Calculations on interstitial H atom in the vicinity of the a-Al2O3/a-InGaZn4O7 interface (host a-Al2O3, depth from interface 1: 4.5 Å, bonded neighbors: 1 O at q = +1, 2 Al at q = -1) with HSE06 (remark: one site in one model; one charge is only metastable; this method missed its lab check) yield a thermodynamic transition level ε(+1/0) relative to the valence band maximum of amorphous InGaZn4O7 of 5.59 eV, a (+1/0) charge transition level below the CBM of amorphous InGaZn4O7 of -3.11 eV, a thermodynamic transition level ε(+1/0) relative to the valence band maximum of amorphous Al2O3 of 5.70 eV, a (+1/0) charge transition level below the CBM of amorphous Al2O3 of -0.26 eV, a thermodynamic transition level ε(+1/-1) relative to the valence band maximum of amorphous InGaZn4O7 of 3.71 eV and a (+1/-1) charge transition level below the CBM of amorphous InGaZn4O7 of -1.24 eV.
With HSE06, we obtain for an O vacancy with added S near the interface of amorphous HfO2 on amorphous InGaZn4O7 (0.6 Å into the amorphous InGaZn4O7 from interface 1) (remark: one site in one model; one charge is only metastable; the glass itself may hold the carrier; includes a wider rearrangement of the stack; this method missed its lab check) a thermodynamic transition level ε(+4/+3) relative to the valence band maximum of amorphous InGaZn4O7 of 3.09 eV and a thermodynamic transition level ε(+2/+1) relative to the valence band maximum of amorphous InGaZn4O7 of 3.02 eV.